Simulation summary

LiBi₃SiO₇ (P6₃), (112̄0)-oriented surface by r2SCAN → surface formation energy 0.51 J/m^2
CsIn₂SbSe₂ (P4̄m2), (001)-oriented surface by r²SCAN+rVV10 → surface formation energy 0.35 J/m^2
Ti₉In₄C₆ (P6₃/mmc), (0001)-oriented surface by r2SCAN → surface formation energy 0.61 J/m^2
Hf₂N (Pnnm), (011)-oriented surface by r2SCAN → surface formation energy 2.42 J/m^2
MgTi₆Ru₇ (R3̄), (022̄1)-oriented surface by r2SCAN → surface formation energy 2.84 J/m^2
Hf₅Ir₃B (P6₃/mcm), (101̄1)-oriented surface by PBEsol → surface formation energy 2.14 J/m^2
Cs2AuH2 (I4/mmm), (211) surface by r²SCAN+rVV10 → surface formation energy 0.24 J/m^2
ZrCu₂As₂ (P3̄m1), (011̄2)-oriented surface by r2SCAN → surface formation energy 0.67 J/m^2
YAu2 (I4/mmm), (112) surface by r²SCAN+rVV10 → surface formation energy 1.45 J/m^2
SrBeGeO₄ (P6₃), (0001)-oriented surface by r2SCAN (remark: may be polar) → surface formation energy 1.38 J/m^2
MgVOsIr (F4̄3m), (311)-oriented surface by r2SCAN → surface formation energy 2.88 J/m^2
Ba2SrTeO6 (R-3), (11-20) surface by r2SCAN → surface formation energy 1.13 J/m^2
Ba₈Ca₂V₆O₂₅ (P3), (0001)-oriented surface by r2SCAN (remark: may be polar) → surface formation energy 0.63 J/m^2
Ti₂TaO₆ (C2/m), (111̄)-oriented surface by r²SCAN+U → surface formation energy 1.08 J/m^2
Cd3(BO3)2 (R-3c), (01-15) surface by r2SCAN → surface formation energy 0.60 J/m^2
TeS (P3121), (11-20) surface by r²SCAN+rVV10 → surface formation energy 0.23 J/m^2
Ba₆Lu₃Cu₄InO₁₀Se₄ (Cm), (111̄)-oriented surface by r2SCAN → surface formation energy 0.77 J/m^2
EuBi₆Ge₅Te₁₅ (P31m), (21̄1̄3)-oriented surface by r²SCAN+rVV10 → surface formation energy 0.39 J/m^2
CoGeAs (P2₁/c), (010)-oriented surface by r2SCAN → surface formation energy 1.12 J/m^2
LiMg₄RhF₁₂ (I4₁md), (100)-oriented surface by r2SCAN → surface formation energy 0.72 J/m^2
BaRh₂P₄ (Fddd), (101)-oriented surface by r2SCAN → surface formation energy 0.65 J/m^2
CsW₃Te₃ (P6₃/m), (112̄0)-oriented surface by r²SCAN+rVV10 → surface formation energy 0.33 J/m^2
CaSi₄O₉ (P2₁/c), (010)-oriented surface by r2SCAN → surface formation energy 0.53 J/m^2
PmAlO₃ (R3̄c), (101̄4)-oriented surface by r2SCAN → surface formation energy 1.56 J/m^2
NaTaTe₂ (P6₃/mmc), (101̄0)-oriented surface by r²SCAN+rVV10 → surface formation energy 0.58 J/m^2
Nb₃Os₂Ir₃ (P4₂/n), (101)-oriented surface by r2SCAN → surface formation energy 2.84 J/m^2
Pd₂Se (Pnma), (100)-oriented surface by r2SCAN → surface formation energy 0.55 J/m^2
Li₂Ga₂SiTe₂S₄ (I4̄2d), (103)-oriented surface by r2SCAN → surface formation energy 0.39 J/m^2
MnRhPdGa (P2₁/m), (100)-oriented surface by r2SCAN → surface formation energy 1.55 J/m^2
alumotantite (AlTaO₄), (010)-oriented surface by r2SCAN → surface formation energy 1.40 J/m^2
H₂SiCO (P6̄2m), (101̄0)-oriented surface by r²SCAN+rVV10 → surface formation energy 0.10 J/m^2
K₃SbO (P1), (111)-oriented surface by r2SCAN → surface formation energy 0.23 J/m^2